Calculated properties

a-HfO2 slab with 6.7 surface OH per nm², reaction O-H* + HfCl4 → O-HfCl3* + HCl at a full inhibitor layer of 1,2,4-triazole (bound by triazole + OH* → C2H2N3* + H2O; 4.2 per nm²), 1.19 nm² supercell
functional: ωB97M-V//r²SCAN+rVV10
remark: not checked against measurements; one patch of a glass that a learned potential made
E(separated products) − E(separated reactants): 0.88 eV

a-SiO2 slab with 4.1 surface OH per nm², reaction O-H* + HfCp(NMe2)3 → O-Hf(C5H5)(NMe2)2* + HNMe2 (HfCp(NMe2)3 = (cyclopentadienyl)tris(dimethylamido)hafnium) at a full inhibitor layer of octylphosphonic acid (bound by OctPO3H2 + OH* → PC8H18O3* + H2O; 4.1 per nm²), less one molecule per cell,, 1.45 nm² supercell
functional: r²SCAN+rVV10
remark: not checked against measurements; one patch of a glass that a learned potential made; the reference layer relaxed to a lower form; the slab has a lower form
reaction energy before product desorption, relative to the separated reactants: 0.28 eV
E(separated products) − E(separated reactants): -0.29 eV

clean TiN(100) surface, reaction C4H10O3P* + H2O → BuPO3H2 + OH* at a full inhibitor layer of butylphosphonic acid (bound by BuPO3H2 → PC4H10O3* + ½ H2; 5.6 per nm²), 1.78 nm² supercell
functional: r²SCAN+rVV10
remark: this method missed its lab check on layers' densities and losses
reaction energy before product desorption, relative to the separated reactants: 1.06 eV
E(separated products) − E(separated reactants): 2.19 eV
E_des of the gaseous product: 1.13 eV

clean W(110), reaction [C8H17S]* + MoCl5 → Cl* + [C8H17S]MoCl4 at a full inhibitor layer of 1-octanethiol (bound by OctSH → C8H17S* + ½ H2; 6.1 per nm²), 1.48 nm² supercell
functional: r²SCAN+rVV10
remark: not checked against measurements; other bonds change too
reaction energy before product desorption, relative to the separated reactants: 0.30 eV

bare Cu(111), reaction [C4H9S]* + AlH3(NMe3) → H* + [C4H9S]AlH2(NMe3) (AlH3(NMe3) = trihydrido(trimethylamine)aluminium) at a full inhibitor layer of butanethiol (bound by BuSH → C4H9S* + ½ H2; 6.1 per nm²), less one molecule per cell,, 1.48 nm² cell
functional: optB88-vdW//r²SCAN+rVV10
remark: not checked against measurements
reaction energy before product desorption, relative to the separated reactants: -0.91 eV
E(separated products) − E(separated reactants): 0.71 eV